Task: estimate the r²SCAN+rVV10 result for LiGa3SnP4 (P3m1).
Answer: density 3.98 g/cm³, energy above competing phases 32 meV/atom and cohesive energy 3.60 eV/atom

Q: What does DFT-r2SCAN give for ZnMg3O4 (Pm-3m, No. 221)?
A: The electronic permittivity is 3.43, the lowest optical vibration at Γ is 189 cm⁻¹ and the highest vibration at Γ, with the longitudinal shift is 675 cm⁻¹.

Q: What does r²SCAN+rVV10 give for ZnCu2Ge5P8 (I-4m2, No. 119)?
A: The volume is 19.1 Å³/atom.

Task: estimate the r²SCAN+U result for Mn5Ca2Ba7O20 (C2, No. 5) (temperature: 300) (remark: without scattering by spins).
Answer: lattice thermal conductivity in its best direction at 300 K by the Boltzmann equation in r2SCAN+U 0.91 W/(m K), mean lattice thermal conductivity with one isotope of each element at 300 K by the Boltzmann equation in r2SCAN+U 0.81 W/(m K), lattice thermal conductivity along a at 300 K by the Boltzmann equation in r2SCAN+U 0.91 W/(m K), lattice thermal conductivity along b at 300 K by the Boltzmann equation in r2SCAN+U 0.87 W/(m K) and lattice thermal conductivity along c at 300 K by the Boltzmann equation in r2SCAN+U 0.66 W/(m K)

Q: What does r²SCAN+D4 give for AsP (P3m1, No. 156)?
A: The bulk modulus is 29 GPa.

Task: estimate the r²SCAN+rVV10 result for the (11-1) surface of Pb5Bi2Te8 (C2/m).
Answer: surface energy 0.32 J/m2

Task: estimate the r²SCAN+rVV10 result for the ZnCdMg2Se4 (1 0 2) surface (I-42m, No. 121).
Answer: ionization potential 6.24 eV

Task: estimate the r²SCAN+rVV10 result for the Sn4Si2Se3S5 (1 1 -2) surface (P1, No. 1).
Answer: surface energy 0.31 J/m2

Q: What does DFT-r2SCAN give for Al2Be3Ce3O12 (Ia-3d, No. 230)?
A: The magnetic moment is 0.00 μB/atom.

Q: What does DFT-HSE06 give for MgK2GeO4 (Pca21, No. 29)?
A: The theoretical least direct gap is 5.49 eV.

Q: What does DFT-r2SCAN give for Na8LiC3N15 (P4/mmm, No. 123)?
A: The density is 2.05 g/cm³, the energy above competing phases is 35 meV/atom and the cohesive energy is 4.25 eV/atom.

When CaBr2 (Pnnm) is measured, the formation enthalpy is -2.3446 eV/atom (298 K).
Task: estimate the DFT-HSE06 result for orthorhombic calcium bromide.
Answer: formation energy -2.22 eV/atom

Task: estimate the DFT-r2SCAN result for the AuRbO2 (1 0 0) surface (Pmmm, No. 47).
Answer: ionization potential 2.89 eV

Task: estimate the DFT-HSE06 result for WAl2N4 (R-3, No. 148).
Answer: theoretical band gap 3.83 eV

Task: estimate the r²SCAN, from the Fermi surface result for TaSnS3 (Pnma, No. 62).
Answer: mean plasma frequency 2.19 eV

Q: What does DFT-HSE06 give for YAlB2O6 (R-3, No. 148)?
A: The theoretical least direct gap is 7.48 eV.